crystal; symmetry; case; theory; ΔE_f [eV atom⁻¹]; experiment
MgAl₂SiAs₄; I4̄; -; DFT-r2SCAN; -0.49; -
S₂O₂Cl₅; R3; -; r²SCAN+D4; -0.49; -
RbMnAs; P4/nmm; -; DFT-PBE; -0.34; -
Cs₂NaTlF₆; Fm3̄m; -; DFT-HSE06; -2.53; -
ordered Hf₀.₅Zr₀.₅Ge₂; Amm2; -; DFT-r2SCAN; -0.55; -
Li₂La₂V₃O₁₀; I4/mmm; -; r²SCAN+U; -2.93; -
KLuTe₂; P6₃/mmc; -; r²SCAN+rVV10; -1.55; -
MgPtSi; P21/c; -; DFT-r2SCAN; -0.74; -
Tl5Te2I; I4/mcm; -; r²SCAN+rVV10; -0.46; formation enthalpy = -301.1 kJ/mol (298 K, EMF)
RbNiI₃; P6₃/mmc; -; r²SCAN+rVV10; -0.86; -
Ag₂MgO₄; I4₁/a; -; DFT-r2SCAN; -0.85; -
La₂Rh₅B₄; Fmmm; -; DFT-PBE; -0.69; -
BaAg2As2; I4/mmm; -; DFT-r2SCAN; -0.58; -
HgSO4; C2; -; r²SCANh; -1.10; HgSO4 (Pmn21): formation enthalpy = -707.5 kJ/mol, or -1.222 eV/atom (298 K)
PtBr₂ (platinum dibromide); P2₁/c; -; r²SCAN+rVV10; -0.26; PtBr2 (phase not stated): formation enthalpy = -82 kJ/mol (298 K)
spinel Co2TiO4; Fd-3m; -; DFT-HSE06; -2.23; formation enthalpy = -1447 kJ/mol (298 K)
C₃S₂Cl₄; Cmcm; -; r²SCAN+rVV10; -0.07; -
Li₂CuSn; F4̄3m; -; DFT-PBE; -0.33; -
CrPt2AuZn2; P4mm; -; DFT-PBE; -0.35; -
TiTa2Co4RuB2; P4/mbm; -; DFT-r2SCAN; -0.42; -
Rb4C12(CO3); Pm; -; r²SCAN+rVV10; -0.57; -
ScSiB; P6₃/mmc; without spin polarization; DFT-r2SCAN; -0.68; -
MnPd₂F₆; P4₂/mnm; -; DFT-HSE06; -1.90; -
cubic GaV₄S₈; -; -; DFT-r2SCAN; -1.14; -
BaAg₂SiO₄; I222; -; DFT-r2SCAN; -2.02; -
Pt₉B; R3m; -; DFT-PBE; -0.05; -
TiCuGe; I4/mmm; -; r²SCAN+rVV10; -0.50; -
ordered Ta₀.₅Nb₁.₅O₃; R3̄; -; DFT-r2SCAN; -2.64; -
RbAgNi₂F₆; R32; -; DFT-r2SCAN; -2.21; -
Cs2LiSbF6; P4/nmm; -; r²SCAN+rVV10; -2.88; -
ThIr₄B₄; P4₂/n; -; DFT-r2SCAN; -0.63; -
Hf₃Zr₃N; R3; -; DFT-r2SCAN; -0.60; -